Computed values

compound, system, functional, remark, result
Ti(CH3)Cl3 adsorbed on Si-terminated C54-TiSi2(111) precovered with 17.6 H per nm², 1.36 nm² cell, r2SCAN+rVV10//rev-vdW-DF2, "the same calculation in rev-vdW-DF2 missed its lab check on clean surfaces; the surface itself rearranges; the layer rearranges into a higher form than its reference, and a lower one may exist; it may split as it lands; the layer has a lower arrangement that the search missed; the search may have missed a lower arrangement of the layer; may include a further rebuilding of the surface", adsorption energy ΔE_ads (exothermic negative) -0.81 eV
MoO2Cl2 adsorbed on the clean InAs(110) surface, "molecular adsorption, coverage 0.64 nm⁻²", r2SCAN+rVV10, this method missed its lab check, adsorbate binding energy Eb (more negative = stronger binding) -1.40 eV